- monoclinic Sc2VTe5 (C2/m): r²SCAN+rVV10 (remark: the magnetic order is undecided) net magnetic moment 0.18 μB per atom
- triclinic InVO4 (P-1): r2SCAN meta-GGA bulk modulus 93 GPa [observed: InVO4 (CrVO4-type, Cmcm): bulk modulus 69 GPa]
- monoclinic CuHfVO5 (P2_1/c): r2SCAN meta-GGA volume 10.7 Å³ per atom
- orthorhombic ScTa6Ge (Pmma): r2SCAN meta-GGA formation energy -0.21 eV per atom